DFT results

[r2SCAN] Ag₄LaMg₆ [P-6m2, hexagonal]: occupation n_5d per La atom = 2.6, centroid of the occupied La 5d PDOS (EF = 0) = -1.32 eV, occupation n_4f per La atom = 0.1, centroid of the occupied La 4f PDOS (EF = 0) = -1.15 eV, occupation n_4d per Ag atom = 9.9, centroid of the occupied Ag 4d PDOS (EF = 0) = -5.26 eV
[r2SCAN] Mn₄VZr [R3m, rhombohedral]: occupation n_4d per Zr atom = 3.3, centroid of the occupied Zr 4d PDOS (EF = 0) = -2.14 eV, occupation n_3d per V atom = 3.8, centroid of the occupied V 3d PDOS (EF = 0) = -1.70 eV, occupation n_3d per Mn atom = 5.7, centroid of the occupied Mn 3d PDOS (EF = 0) = -2.89 eV